formula & system & functional & remark & result \\
\hline
amorphous Ga-Zn oxide (Ga:Zn = 5:1) & Ga atom (bonded to 5 O; 3.57 Å from the defect) at interstitial H (charge -1; as H on metal; nearest metals Ga at 1.5 Å, Zn at 2.1 Å, Ga at 2.5 Å, Ga at 2.8 Å and Ga at 2.9 Å) & DFT (r2SCAN) & not checked against measurements; a learned potential made the glass; usually not the lowest form at this charge; without the cell's charged background, about 0.2 eV higher per unit of positive charge; with the core hole its sign may differ & initial-state Ga 1s core-level shift (CLS) from the mean Ga binding energy in the defect-free film -0.11 eV; Ga 1s binding energy shift in the initial-state approximation, relative to the same atom without the defect 0.12 eV \\
heavily bismuth-doped GaN (P63mc, 6.25% of the nitrogen replaced, 2.7×10²¹ dopant atoms/cm³) & neutral dopants on a regular lattice, r2SCAN cell of the dopant-free crystal, SOC off & TASK on r²SCAN geometries & not checked against measurements & valence-band shift ΔE$_{v}$ relative to the undoped crystal, aligned at the host cores -0.198 eV; unfolded spectral weight of the valence band maximum 63 %; Bi share of the VB edge 0.7 %; doping-induced conduction band edge shift (aligned at the host cores) -0.191 eV; fraction of spectral weight preserved at the conduction band edge 76 %; CBM weight on Bi 0.7 % \\